amorphous InGaZnO4 generated with a cooling rate of 3 K/ps, O atom (bonded to 2 In and 2 Zn; 3.53 Å from the defect) at an O vacancy holding one H (charge +1; as H on metal; the missing O was bonded to 3 In; nearest metals In at 1.9 Å, In at 2.2 Å, In at 2.3 Å, Ga at 2.9 Å and Ga at 3.5 Å) / LAK on r²SCAN geometries (remark: such values missed their lab check; a learned potential made the glass; the sign means little, as η is near 1) / electric quadrupole coupling constant C_Q of the O-17 nucleus 1.05 MHz
amorphous oxide with a metal composition of In:Ga:Zn = 1:1:4, O atom (bonded to 1 In, 1 Ga and 2 Zn at 1.84 to 2.38 Å) (the lower in coupling of 2 such), melt-quench model no. 2, without defects / r²SCAN (remark: such values missed their lab check; a learned potential made the glass) / electric quadrupole coupling constant C_Q of the O-17 nucleus 1.67 MHz / EFG asymmetry parameter η 0.56
amorphous oxide with a metal composition of In:Ga:Zn = 1:3:2, O atom (bonded to 1 In and 2 Ga at 1.82 to 2.25 Å), melt-quench model no. 1, without defects / r²SCAN (remark: such values missed their lab check; a learned potential made the glass) / electric quadrupole coupling constant C_Q of the O-17 nucleus 4.85 MHz / EFG asymmetry parameter η 0.74
amorphous In-Ga oxide (In:Ga = 3:1), O atom (bonded to 3 In and 1 Ga; to 3 In without the defect; 3.04 Å from the defect) at an O vacancy holding one H (charge -1; as H on metal; the missing O was bonded to 3 In and 1 Ga; nearest metals In at 2.1 Å, Ga at 2.2 Å, In at 2.5 Å, In at 2.7 Å and In at 3.7 Å) / LAK on r²SCAN geometries (remark: such values missed their lab check; a learned potential made the glass; it may ionize in a larger cell; metals trap two of the electrons, and in HSE06 such forms are almost never as stable as charge +1) / electric quadrupole coupling constant C_Q of the O-17 nucleus -2.68 MHz
gallium zinc oxide (amorphous, 1 Ga per 1 Zn), O atom (bonded to 3 Ga and 1 Zn; to 2 Ga and 1 Zn without the defect; 3.50 Å from the defect) at an O vacancy holding two H (charge 0; as two H on metals; the missing O was bonded to 2 Ga and 2 Zn; nearest metals Ga at 1.9 Å, Zn at 2.3 Å, Zn at 2.7 Å, Zn at 3.0 Å and Ga at 3.0 Å) / r²SCAN (remark: such values missed their lab check; a learned potential made the glass) / electric quadrupole coupling constant C_Q of the O-17 nucleus -4.17 MHz / EFG asymmetry parameter η 0.24
amorphous oxide with a metal composition of In:Ga:Zn = 1:1:2, O atom (bonded to 1 In and 3 Zn at 1.92 to 2.29 Å) (the higher in coupling of 2 such), melt-quench model no. 6, without defects / r²SCAN with semicore states (remark: such values missed their lab check; a learned potential made the glass) / electric quadrupole coupling constant C_Q of the O-17 nucleus 3.30 MHz
amorphous oxide with a metal composition of In:Ga:Zn = 2:1:2, O atom (bonded to 3 In and 1 Ga; 3.02 Å from the defect) at an O vacancy holding one H (charge +1; as H on metal; the missing O was bonded to 3 In and 1 Ga; nearest metals Ga at 1.9 Å, In at 2.2 Å, In at 2.4 Å, In at 2.5 Å and Ga at 3.4 Å) / HSE06 on r²SCAN geometries (remark: such values missed their lab check; a learned potential made the glass) / electric quadrupole coupling constant C_Q of the O-17 nucleus -2.14 MHz
amorphous oxide with a metal composition of In:Ga:Zn = 2:1:1, O atom (bonded to 1 In, 1 Ga and 2 Zn; 3.46 Å from the defect) at interstitial H (charge +1; as a hydroxyl; nearest metals Zn at 2.5 Å, Ga at 2.5 Å, In at 2.6 Å, Ga at 2.7 Å and In at 2.8 Å) / LAK on r²SCAN geometries (remark: such values missed their lab check; a learned potential made the glass) / electric quadrupole coupling constant C_Q of the O-17 nucleus 2.94 MHz